Calculated properties

compound & system & method & remark & shortest F-Hf bond length between adsorbate and surface [Å] & shortest C-Hf bond length between adsorbate and surface [Å] & shortest C-O bond length between adsorbate and surface [Å] & shortest donor-H-to-acceptor distance in O-H···F hydrogen bonds from the surface [Å] & largest change in C-C bond length on adsorption [Å] & largest Δr(C–F) upon adsorption [Å] \\
\hline
hexafluorobutadiene adsorbed on hydroxylated monoclinic HfO2(-111), with 2.3 terminal OH and 2.3 bridging OH per nm² & 0.76 intact molecules per nm² & r2SCAN+rVV10 & a bond of the surface opens & 2.52 & 2.37 & 1.34 & 1.89 & 0.213 & 0.101 \\